Simulation summary

PBEsol gives anti-ThCr2Si2-type Gd2BiO2 a room-temperature resistivity of 54.0 μΩ-cm.